[CCSD(T)//ωB97X-D3(BJ)] gaseous SiH2Br, name: bromosilyl radical: ionization energy (adiabatic) = 7.77 eV
[ωB97M-V//ωB97X-D3(BJ)] gaseous CdF2, name: cadmium difluoride (remark: not checked against measurements): ionization energy (adiabatic) = 12.87 eV, vertical electron affinity = 0.51 eV, EA (adiabatic) = 1.32 eV, vertical electron detachment energy of the anion = 2.44 eV
[CCSD(T)//ωB97X-D3(BJ)] gaseous Ni(NH2)2, name: diamidonickel (remark: not checked against measurements; a ground state's spin is unsure): ionization energy (adiabatic) = 8.37 eV
[r2SCAN-D4//ωB97X-D3(BJ)] gaseous Mo(iPrCp)2H, name: hydridobis(isopropylcyclopentadienyl)molybdenum (remark: not checked against measurements; a ground state's spin is unsure): adiabatic ionization energy (rearranged cation) = 5.77 eV
[r2SCAN-D4//ωB97X-D3(BJ)] gaseous GeCl2(NEt2), name: dichloro(diethylamido)germanium (remark: not checked against measurements; the ion is at best metastable): ionization energy (adiabatic) = 7.33 eV
[ωB97M-V//ωB97X-D3(BJ)] gaseous RuO2, name: ruthenium dioxide (remark: not checked against measurements): ionization energy (adiabatic) = 10.07 eV, vertical electron affinity = 2.15 eV, EA (adiabatic) = 2.26 eV, vertical electron detachment energy of the anion = 2.33 eV
[PBE0-D3(BJ)//ωB97X-D3(BJ)] gaseous SiH2(SiMe3), name: dihydrido(trimethylsilyl)silicon: ionization energy (adiabatic) = 7.13 eV
[r2SCAN-D4//ωB97X-D3(BJ)] gaseous Hmmp, name: 1-methoxy-2-methyl-2-propanol: ionization energy (adiabatic) = 8.37 eV
[r2SCAN-D4//ωB97X-D3(BJ)] gaseous NF2Br, name: bromodifluoroamine (remark: not checked against measurements): ionization energy (adiabatic) = 10.67 eV, vertical electron affinity = 0.61 eV, adiabatic electron affinity (optimised anion fragmented but still loosely held together) = 2.59 eV
[B2GP-PLYP-D3(BJ)//ωB97X-D3(BJ)] gaseous CBr3, name: tribromomethyl radical: ionization energy (adiabatic) = 7.74 eV
[ωB97M-V//ωB97X-D3(BJ)] gaseous Sb, name: antimony atom (remark: not checked against measurements; an atom's spin-orbit lowering may be too small): ionization energy (adiabatic) = 8.58 eV
[ωB97M-V//ωB97X-D3(BJ)] gaseous InH(OSiMe3), name: hydrido(trimethylsiloxo)indium (remark: not checked against measurements): ionization energy (adiabatic) = 6.72 eV
[ωB97M-V//ωB97X-D3(BJ)] gaseous Si(CH2SiMe3)Cl2, name: dichloro(trimethylsilylmethyl)silicon (remark: not checked against measurements): ionization energy (adiabatic) = 6.57 eV
[ωB97M-V//ωB97X-D3(BJ)] gaseous BBrI2, name: bromodiiodoborane (remark: not checked against measurements): adiabatic ionization energy (rearranged cation) = 9.32 eV, vertical electron affinity = 0.73 eV, EA (adiabatic) = 1.11 eV, vertical electron detachment energy of the anion = 1.91 eV
[PBE0-D3(BJ)//ωB97X-D3(BJ)] gaseous CH2NH2, name: aminomethyl radical: ionization energy (adiabatic) = 6.39 eV
[ωB97M-V//ωB97X-D3(BJ)] gaseous (CH3)2CHNCH (remark: not checked against measurements): ionization energy (adiabatic) = 6.00 eV
[B2GP-PLYP-D3(BJ)//ωB97X-D3(BJ)] gaseous VOBr, name: bromooxovanadium (remark: not checked against measurements): ionization energy (adiabatic) = 8.40 eV, vertical electron affinity = 1.54 eV, EA (adiabatic) = 1.69 eV, vertical electron detachment energy of the anion = 1.76 eV
[r2SCAN-D4//ωB97X-D3(BJ)] gaseous CoCl(NH2), name: amidochlorocobalt (remark: not checked against measurements; an electronic state is unsure; a ground state's spin is unsure): ionization energy (adiabatic) = 8.91 eV
[ωB97M-V//ωB97X-D3(BJ)] gaseous Pt(OAc), name: (acetato)platinum (remark: not checked against measurements): ionization energy (adiabatic) = 8.07 eV, vertical electron affinity = 1.33 eV, AEA (anion rearranges) = 1.93 eV
[CCSD(T)//ωB97X-D3(BJ)] gaseous RuBr3, name: ruthenium tribromide (remark: not checked against measurements; a ground state's spin is unsure): ionization energy (adiabatic) = 9.10 eV
[B2GP-PLYP-D3(BJ)//ωB97X-D3(BJ)] gaseous Co(SiCl3)(CO), name: carbonyl(trichlorosilyl)cobalt (remark: not checked against measurements; spin-contaminated): adiabatic ionization energy (rearranged cation) = 7.69 eV, EA (adiabatic) = 2.01 eV, vertical electron detachment energy of the anion = 2.26 eV
[r2SCAN-D4//ωB97X-D3(BJ)] gaseous TiI3, name: titanium triiodide (remark: not checked against measurements): ionization energy (adiabatic) = 8.01 eV, EA (adiabatic) = 2.35 eV
[r2SCAN-D4//ωB97X-D3(BJ)] gaseous Co(NO), name: nitrosylcobalt (remark: not checked against measurements; the double hybrid and the other functionals disagree; a ground state's spin is unsure; lacks the spin-orbit correction): ionization energy (adiabatic) = 7.31 eV
[B2GP-PLYP-D3(BJ)//ωB97X-D3(BJ)] gaseous BH2(NMe2), name: (dimethylamino)borane (remark: not checked against measurements): ionization energy (adiabatic) = 9.16 eV